* ScAlN2 (R-3m): DFT-PBEsol volume 9.8 Å³ per atom
* PtPdMnO6 (No. 163), magnetic ordering: ferromagnetic: DFT-PBEsol largest spin moment on one atom 2.722 μB
* CdAg4Sc5 (No. 123): DFT-PBEsol shear modulus (Hill average) 34.75 GPa, Young's modulus (Hill average) 92.11 GPa, elastic constant C11 117.5 GPa, elastic constant C12 72.17 GPa, elastic constant C13 76.31 GPa, elastic constant C33 106.2 GPa
* Ga3Y6O2 (No. 139): DFT-PBEsol elastic constant C33 130.2 GPa, elastic constant C44 26.48 GPa, Poisson's ratio (Hill average) 0.291, longitudinal speed of sound in a polycrystal 4.909 km/s, transverse speed of sound in a polycrystal 2.663 km/s, elastic Debye temperature 317.1 K
* C7H8O2Te (No. 2), under 4 GPa pressure: DFT (LDA) electron effective mass 1.45 electron masses
* SnCdCu2S3Se (No. 8), Cm-ordered, unlike-pair fraction 50%: DFT-PBEsol formation energy -0.34 eV per atom
* Au2VNb2 (No. 139): PET-MAD-S 1.6 (machine-learned potential) elastic constant C44 38.25 GPa, Poisson's ratio (Hill average) 0.376, longitudinal speed of sound in a polycrystal 4.136 km/s, transverse speed of sound in a polycrystal 1.846 km/s, elastic Debye temperature 241.8 K
* CuCsSe (No. 194), in the TlCuSe lattice: DFT-PBEsol hole mass (harmonic mean over directions) 0.229 m_e, shear modulus (Hill average) 35.35 GPa, Young's modulus (Hill average) 93.05 GPa, elastic constant C11 134.0 GPa, elastic constant C12 69.09 GPa